First-principles data

C16H18S2 in P-1 | r2SCAN+rVV10 | electron effective mass mn* (density of states): 2.4 mₑ | 300 K effective density of conduction-band states NC: 9.4e+19 cm⁻³ | splitting between the lowest and second-lowest conduction bands: 0.04 eV | effective mass of holes: 5.2 mₑ | hole DOS effective mass: 4.5 mₑ | effective DOS Nv (T = 300 K): 2.4e+20 cm⁻³
AmNa2Cl6 in P4_2/mnm | r2SCAN+rVV10 | electron effective mass mn* (density of states): 16 mₑ | 300 K effective density of conduction-band states NC: 1.7e+21 cm⁻³ | energy distance to the next-lowest conduction band with the same spin orientation: 0.00 eV | effective mass of holes: 5.6 mₑ | hole DOS effective mass: 5.0 mₑ | effective DOS Nv (T = 300 K): 2.8e+20 cm⁻³